Computed values

According to r2SCAN + Boltzmann transport with a constant relaxation time, trigonal Al₂YSi₂ in P3̄m1, trigonal (relaxed using the r2SCAN functional) (remark: this method missed its lab check on Hall coefficients for a constant mean free path; so anisotropic that a polycrystal's value can lie far from the mean) has a low-field Hall coefficient R0 for H ∥ a at T = 295 K of -1.71 ×10⁻¹⁰ m³/C, a low-field ordinary Hall coeff. (295 K, B ∥ c, n-type negative) of -2.09 ×10⁻¹⁰ m³/C and a directional mean of the ordinary Hall coefficient for ωcτ ≪ 1 at 295 K (RH < 0 for electrons) of -1.83 ×10⁻¹⁰ m³/C.
According to PBEsol + Boltzmann transport with a constant mean free path, Re2SbO6 in C2/c (r2SCAN structure, axes b < c < a) (remark: the same calculation in r2SCAN missed its lab check; so anisotropic that a polycrystal's value can lie far from the mean) has a directional mean of the ordinary Hall coefficient for ωcτ ≪ 1 at 295 K (RH < 0 for electrons) of -6.81 ×10⁻¹⁰ m³/C.
At the LAK + Boltzmann transport with a constant mean free path level, hexagonal SnLuLi in P6₃mc, hexagonal (relaxed using the r2SCAN functional) (remark: the same calculation in r2SCAN missed its lab check; a component's sign depends on the scattering that is assumed) shows a low-field Hall coefficient R0 for H ∥ a at T = 295 K of -2.76 ×10⁻¹⁰ m³/C, a low-field ordinary Hall coeff. (295 K, B ∥ c, n-type negative) of 2.22 ×10⁻¹⁰ m³/C and a directional mean of the ordinary Hall coefficient for ωcτ ≪ 1 at 295 K (RH < 0 for electrons) of -1.10 ×10⁻¹⁰ m³/C.
At the PBEsol + Boltzmann transport with a constant mean free path level, pyrite-type Bi₂Pt (relaxed using the r2SCAN functional) (remark: the same calculation in r2SCAN missed its lab check; without dispersion, so weakly bound layers or chains may lie too far apart; the mean Hall coefficient's sign depends on the scattering that is assumed) shows an initial slope dρ_H/dB of the ordinary Hall resistivity at 295 K (negative if electron-like) of 4.37 ×10⁻¹⁰ m³/C.
At the LAK + Boltzmann transport with a constant relaxation time level, monoclinic Al₃Y₂Si₂ in C2/m, monoclinic (r²SCAN geometry, b < c < a setting) (remark: the same calculation in r2SCAN missed its lab check on Hall coefficients for a constant mean free path) shows a directional mean of the ordinary Hall coefficient for ωcτ ≪ 1 at 295 K (RH < 0 for electrons) of 4.99 ×10⁻¹⁰ m³/C.
According to r2SCAN + Boltzmann transport with electron-phonon scattering, half-Heusler NiMgSb (remark: this method missed its lab check on Hall coefficients for a constant mean free path) has an initial slope dρ_H/dB of the ordinary Hall resistivity at 295 K (negative if electron-like) of 1.93 ×10⁻¹⁰ m³/C and a phonon-limited Hall mobility μH at 295 K of 23 cm² V⁻¹ s⁻¹.
At the PBEsol + Boltzmann transport with a constant mean free path level, tetragonal Al₃Os₂ in I4/mmm, tetragonal (relaxed using the r2SCAN functional) (remark: the same calculation in r2SCAN missed its lab check; so anisotropic that a polycrystal's value can lie far from the mean) shows a low-field Hall coefficient R0 for H ∥ a at T = 295 K of 2.19 ×10⁻¹⁰ m³/C, a low-field ordinary Hall coeff. (295 K, B ∥ c, n-type negative) of 4.97 ×10⁻¹⁰ m³/C and a directional mean of the ordinary Hall coefficient for ωcτ ≪ 1 at 295 K (RH < 0 for electrons) of 3.12 ×10⁻¹⁰ m³/C.
According to HSE06 + Boltzmann transport with a constant relaxation time, SrCu2Sb2 in P4/nmm (r2SCAN structure) (remark: the same calculation in r2SCAN missed its lab check on Hall coefficients for a constant mean free path; so anisotropic that a polycrystal's value can lie far from the mean) has a low-field Hall coefficient R0 for H ∥ a at T = 295 K of 3.88 ×10⁻¹⁰ m³/C, a low-field ordinary Hall coeff. (295 K, B ∥ c, n-type negative) of 1.40 ×10⁻¹⁰ m³/C and a directional mean of the ordinary Hall coefficient for ωcτ ≪ 1 at 295 K (RH < 0 for electrons) of 3.05 ×10⁻¹⁰ m³/C.
According to r2SCAN + SOC + Boltzmann transport with a constant mean free path, tetragonal Sn₆Ru₄Y in I4̄2m, tetragonal (relaxed using the r2SCAN functional) (remark: the same calculation in r2SCAN missed its lab check) has a low-field Hall coefficient R0 for H ∥ a at T = 295 K of 4.15 ×10⁻¹⁰ m³/C, a low-field ordinary Hall coeff. (295 K, B ∥ c, n-type negative) of 10.7 ×10⁻¹⁰ m³/C and a directional mean of the ordinary Hall coefficient for ωcτ ≪ 1 at 295 K (RH < 0 for electrons) of 6.33 ×10⁻¹⁰ m³/C.
At the PBEsol + Boltzmann transport with a constant mean free path level, tetragonal Ga₅Pd in I4/mcm, tetragonal (relaxed using the r2SCAN functional) (remark: the same calculation in r2SCAN missed its lab check; so anisotropic that a polycrystal's value can lie far from the mean) shows a low-field Hall coefficient R0 for H ∥ a at T = 295 K of 1.79 ×10⁻¹⁰ m³/C, a low-field ordinary Hall coeff. (295 K, B ∥ c, n-type negative) of 1.18 ×10⁻¹⁰ m³/C and a directional mean of the ordinary Hall coefficient for ωcτ ≪ 1 at 295 K (RH < 0 for electrons) of 1.58 ×10⁻¹⁰ m³/C.
At the r2SCAN + Boltzmann transport with a constant relaxation time level, h-RuScSi (relaxed using the r2SCAN functional) (remark: this method missed its lab check on Hall coefficients for a constant mean free path; the mean Hall coefficient's sign depends on the scattering that is assumed; so anisotropic that a polycrystal's value can lie far from the mean) shows a low-field Hall coefficient R0 for H ∥ a at T = 295 K of 8.37 ×10⁻¹⁰ m³/C, a low-field ordinary Hall coeff. (295 K, B ∥ c, n-type negative) of 16.6 ×10⁻¹⁰ m³/C and a directional mean of the ordinary Hall coefficient for ωcτ ≪ 1 at 295 K (RH < 0 for electrons) of 11.1 ×10⁻¹⁰ m³/C.
At the r2SCAN + Boltzmann transport with a constant mean free path level, tetragonal Nb₅Ge₃ (relaxed using the r2SCAN functional) (remark: this method missed its lab check; the bands' parts of the mean Hall coefficient nearly cancel, so unequal scattering could change even its sign) shows a low-field Hall coefficient R0 for H ∥ a at T = 295 K of -4.49 ×10⁻¹⁰ m³/C, a low-field ordinary Hall coeff. (295 K, B ∥ c, n-type negative) of -3.25 ×10⁻¹⁰ m³/C and a directional mean of the ordinary Hall coefficient for ωcτ ≪ 1 at 295 K (RH < 0 for electrons) of -4.08 ×10⁻¹⁰ m³/C.
According to r2SCAN + Boltzmann transport with a constant mean free path, Lu5Pb3 in P63/mcm (r2SCAN structure) (remark: this method missed its lab check) has a low-field Hall coefficient R0 for H ∥ a at T = 295 K of -9.02 ×10⁻¹⁰ m³/C, a low-field ordinary Hall coeff. (295 K, B ∥ c, n-type negative) of 0.880 ×10⁻¹⁰ m³/C and a directional mean of the ordinary Hall coefficient for ωcτ ≪ 1 at 295 K (RH < 0 for electrons) of -5.72 ×10⁻¹⁰ m³/C.
According to PBEsol + Boltzmann transport with a constant relaxation time, SnTi₂C MAX phase in P6₃/mmc, hexagonal (relaxed using the r2SCAN functional) (remark: the same calculation in r2SCAN missed its lab check on Hall coefficients for a constant mean free path; so anisotropic that a polycrystal's value can lie far from the mean) has a low-field Hall coefficient R0 for H ∥ a at T = 295 K of -4.18 ×10⁻¹⁰ m³/C, a low-field ordinary Hall coeff. (295 K, B ∥ c, n-type negative) of -1.47 ×10⁻¹⁰ m³/C and a directional mean of the ordinary Hall coefficient for ωcτ ≪ 1 at 295 K (RH < 0 for electrons) of -3.28 ×10⁻¹⁰ m³/C.
According to PBEsol + Boltzmann transport with a constant mean free path, InHf₂C MAX phase in P6₃/mmc, hexagonal (relaxed using the r2SCAN functional) (remark: the same calculation in r2SCAN missed its lab check; the mean Hall coefficient's sign depends on the scattering that is assumed; so anisotropic that a polycrystal's value can lie far from the mean) has a low-field Hall coefficient R0 for H ∥ a at T = 295 K of 0.660 ×10⁻¹⁰ m³/C, a low-field ordinary Hall coeff. (295 K, B ∥ c, n-type negative) of 3.81 ×10⁻¹⁰ m³/C and a directional mean of the ordinary Hall coefficient for ωcτ ≪ 1 at 295 K (RH < 0 for electrons) of 1.71 ×10⁻¹⁰ m³/C.
According to r2SCAN + SOC + Boltzmann transport with a constant mean free path, rhombohedral InAgSe₂ in R3̄m, rhombohedral (relaxed using the r2SCAN functional) (remark: the same calculation in r2SCAN missed its lab check; it has a gap, or nearly one, in some functional, so may be no metal; the lattice has imaginary phonons at 295 K in one or more functionals; the mean Hall coefficient's sign depends on the scattering that is assumed) has a low-field Hall coefficient R0 for H ∥ a at T = 295 K of 4.51 ×10⁻¹⁰ m³/C, a low-field ordinary Hall coeff. (295 K, B ∥ c, n-type negative) of 28.9 ×10⁻¹⁰ m³/C and a directional mean of the ordinary Hall coefficient for ωcτ ≪ 1 at 295 K (RH < 0 for electrons) of 12.6 ×10⁻¹⁰ m³/C.